optB88-vdW//rev-vdW-DF2 gives CH3CH(CH3)NCH2* on Ni(111) (remark: the same calculation in rev-vdW-DF2 missed its lab check on binding energies) a harmonic free energy of adsorption at 10 Pa and 200 °C of -0.12 eV, a harmonic free energy of adsorption at 10 Pa and 300 °C of 0.16 eV and a harmonic free energy of adsorption at 10 Pa and 400 °C of 0.44 eV.
rev-vdW-DF2 predicts that adsorbed AlCl3 on Al/Sc-terminated Al3Sc(111) (remark: this method missed its lab check on binding energies) has a harmonic free energy of adsorption at 10 Pa and 200 °C of -0.60 eV, a harmonic free energy of adsorption at 10 Pa and 300 °C of -0.37 eV and a harmonic free energy of adsorption at 10 Pa and 400 °C of -0.13 eV.
r2SCAN+rVV10//rev-vdW-DF2 predicts that AlH2Cl* on Ir(111) (remark: the same calculation in rev-vdW-DF2 missed its lab check on binding energies; a bond is so stretched that an adsorbate may be little more than its pieces) has a harmonic free energy of adsorption at 10 Pa and 200 °C of -3.47 eV, a harmonic free energy of adsorption at 10 Pa and 300 °C of -3.22 eV and a harmonic free energy of adsorption at 10 Pa and 400 °C of -2.97 eV.
r2SCAN+rVV10//rev-vdW-DF2 predicts that Ti(CH3)Cl3 adsorbed on Si-terminated C49-TiSi2(021) (axes a < c < b) (remark: the same calculation in rev-vdW-DF2 missed its lab check on binding energies) has a harmonic free energy of adsorption at 10 Pa and 200 °C of 0.75 eV, a harmonic free energy of adsorption at 10 Pa and 300 °C of 0.99 eV and a harmonic free energy of adsorption at 10 Pa and 400 °C of 1.22 eV.
rev-vdW-DF2 predicts that Al(CH3CH(CH2)CH3)2(CH3) adsorbed on Al-terminated Al3Ta(110) (remark: this method missed its lab check on binding energies; a bond is so stretched that an adsorbate may be little more than its pieces) has a harmonic free energy of adsorption at 10 Pa and 200 °C of 0.04 eV, a harmonic free energy of adsorption at 10 Pa and 300 °C of 0.36 eV and a harmonic free energy of adsorption at 10 Pa and 400 °C of 0.67 eV.
RPBE//rev-vdW-DF2 gives AlCl3* on W(110) (remark: the same calculation in rev-vdW-DF2 missed its lab check on binding energies; some starts fell apart, so it may be short-lived) a harmonic free energy of adsorption at 10 Pa and 200 °C of -0.19 eV, a harmonic free energy of adsorption at 10 Pa and 300 °C of 0.06 eV and a harmonic free energy of adsorption at 10 Pa and 400 °C of 0.30 eV.
r2SCAN+rVV10//rev-vdW-DF2 predicts that SiH3OC(CH3)(CHC(CH3)(O)) adsorbed on Mo(110) (remark: the same calculation in rev-vdW-DF2 missed its lab check on binding energies; a lower, chelated state may have been missed; some starts fell apart, so it may be short-lived) has a harmonic free energy of adsorption at 10 Pa and 200 °C of -3.41 eV, a harmonic free energy of adsorption at 10 Pa and 300 °C of -3.09 eV and a harmonic free energy of adsorption at 10 Pa and 400 °C of -2.77 eV.
RPBE//rev-vdW-DF2 predicts that AlClF2 on Al-terminated γ-TiAl(110) (remark: the same calculation in rev-vdW-DF2 missed its lab check on binding energies) has a harmonic free energy of adsorption at 10 Pa and 200 °C of -0.28 eV, a harmonic free energy of adsorption at 10 Pa and 300 °C of -0.02 eV and a harmonic free energy of adsorption at 10 Pa and 400 °C of 0.24 eV.
optB88-vdW//rev-vdW-DF2 predicts that TiCl4 surface species on an Al3Ti(110) slab with aluminum termination (remark: the same calculation in rev-vdW-DF2 missed its lab check on binding energies) has a harmonic free energy of adsorption at 10 Pa and 200 °C of -1.03 eV, a harmonic free energy of adsorption at 10 Pa and 300 °C of -0.76 eV and a harmonic free energy of adsorption at 10 Pa and 400 °C of -0.50 eV.
r2SCAN+rVV10//rev-vdW-DF2 gives WOCl3 adsorbed on the Si-terminated (112) surface of tetragonal WSi2 (remark: the same calculation in rev-vdW-DF2 missed its lab check on binding energies; the surface itself rearranges; some starts fell apart, so it may be short-lived) a harmonic free energy of adsorption at 10 Pa and 200 °C of -1.73 eV, a harmonic free energy of adsorption at 10 Pa and 300 °C of -1.41 eV and a harmonic free energy of adsorption at 10 Pa and 400 °C of -1.10 eV.
optB88-vdW//rev-vdW-DF2 predicts that adsorbed HI on Co/Si-terminated CoSi(100) (remark: the same calculation in rev-vdW-DF2 missed its lab check on binding energies) has a harmonic free energy of adsorption at 10 Pa and 200 °C of 0.31 eV, a harmonic free energy of adsorption at 10 Pa and 300 °C of 0.53 eV and a harmonic free energy of adsorption at 10 Pa and 400 °C of 0.74 eV.
RPBE//rev-vdW-DF2 gives surface-bound AlCl on aluminum-terminated θ-CuAl2(001) (remark: the same calculation in rev-vdW-DF2 missed its lab check on binding energies) a harmonic free energy of adsorption at 10 Pa and 200 °C of -0.14 eV, a harmonic free energy of adsorption at 10 Pa and 300 °C of 0.10 eV and a harmonic free energy of adsorption at 10 Pa and 400 °C of 0.33 eV.